Simulation summary

## gas-phase formation of Zn(OOH)Cl and HCl from ZnCl2 and H2O2 by protonolysis
collision-limit rate theory on CCSD(T)//ωB97X-D3(BJ) results
remark: the same calculation in ωB97M-V missed its lab check on rates; no saddle was found, and the real rate may be far lower
log10 of an upper bound on the rate constant in cm³ molecule⁻¹ s⁻¹ (100 °C, high-pressure limit): -20.8
log10 of an upper bound on the rate constant in cm³ molecule⁻¹ s⁻¹ (200 °C, high-pressure limit): -18.2
log10 of an upper bound on the rate constant in cm³ molecule⁻¹ s⁻¹ (300 °C, high-pressure limit): -16.4
log10 of an upper bound on the rate constant in cm³ molecule⁻¹ s⁻¹ (400 °C, high-pressure limit): -15.2

## gas-phase dissociative electron attachment e⁻ + GaMe(OMe)2 → GaMe(OMe)⁻ + OCH3
CCSD(T)//ωB97X-D3(BJ) results
remark: not checked against measurements
thermochemical threshold energy at 0 K: 2.52 eV